| Formula | Case | Functional | Remark | ΔE_seg (bulk Si substitutional reference, negative = exothermic segregation) [eV] |
|---|---|---|---|---|
| Cu substituting for Si at the Σ5 (310)[001] symmetric tilt grain boundary in diamond-cubic Si | substituting for Si 3.6 Å from the boundary plane, charge 0, one solute atom per 0.94 nm² | r²SCAN | not checked against measurements | -0.20 |